Formula & Symmetry & Method & Remark & Formation energy [eV/atom] & experiment \\
\hline
Pt2Pd2Te6SeS & Cm & rVV10 & - & -0.31 & - \\
NbTa3Ru2 & Amm2 & r2SCAN & - & -0.32 & - \\
NaLi2VO4 & I-42m & BLYP & doubtful: it includes the strain energy of another functional's geometry & -2.48 & - \\
FePb2 & Fmmm & PBEsol & - & 0.30 & - \\
CdPt5P & P4/mmm & r2SCAN+D3(BJ)-ATM & - & -0.42 & - \\
Ta2GaC MAX phase & P63/mmc & MACE-MPA-0 (machine-learned potential) & - & -0.55 & - \\
TaNbMo2C2 & P3m1 & HSE06 & doubtful: it includes the strain energy of another functional's geometry & -0.44 & - \\
CsLiSnCl6 & P312 & r2SCAN & - & -1.66 & - \\
LaRh3Al2 & P6/mmm & rev-vdW-DF2 & - & -0.88 & - \\
NbMo2VSi4 & Pmm2 & r2SCAN & - & -0.23 & - \\
La2NiGa & R3m & r2SCAN & - & -0.42 & - \\
MgSnCl6 & R-3 & r2SCAN-L & - & -1.40 & - \\
Sn2GeSi7 & Imm2 & MS2 & doubtful: it includes the strain energy of another functional's geometry & 0.12 & - \\
NbRuCu4 & F-43m & LDA & - & -0.01 & - \\
Ag3AuSn2 & P-3m1 & LDA & - & 0.05 & - \\
La4C3 & I-43d & SevenNet-l3i5 (machine-learned potential) & - & 0.03 & - \\
WTa2VC3 & R3m & vdW-DF-cx & doubtful: it includes the strain energy of another functional's geometry & -0.51 & - \\
HfSi2C3 & P3m1 & r2SCAN & - & -0.18 & - \\
NaAgAl2S4 & I-4 & MACE-MPA-0+D3(BJ) (machine-learned potential) & - & -1.06 & - \\
AlZrTa & Cmme & PBEsol & - & -0.04 & - \\
LiYRhAs & F-43m & PET-MAD-S 1.6 (machine-learned potential) & - & -0.84 & - \\
Ga7P2As3Sb2 & R3m & PET-OMAD-S+D3(BJ) (machine-learned potential) & - & -0.20 & - \\
Ge6Se2Te3S & C2 & SevenNet-l3i5 (machine-learned potential) & - & -0.15 & - \\
C15 Cr2Zr & Fd-3m & PET-OMat-S (machine-learned potential) & - & -0.04 & - \\
CsRbTe2 & Pmc21 & r2SCAN+D3(BJ) & doubtful: it includes the strain energy of another functional's geometry & -1.06 & - \\
K2SrMgP2 & P-4m2 & HSE06 & - & -0.67 & - \\
ScSbSeTe2 & C2/m & BEEF-vdW & - & -0.81 & - \\
Cd4ZnSe5 & I-4m2 & AM05 & - & -0.57 & - \\
Fe3CoNi2Zn2N2 & Fmmm & r2SCAN+rVV10 & - & -0.14 & - \\
cubic perovskite YAlO3 & Pm-3m & r2SCAN & - & -3.53 & YAlO3 (perovskite, Pnma): formation enthalpy -1813.4 kJ/mol (298 K) \\
Ta2Ru3C2N3 & P3m1 & SevenNet-l3i5 (machine-learned potential) & - & 0.05 & - \\
LuAl2N3 & Imm2 & HSE06 & - & -1.41 & - \\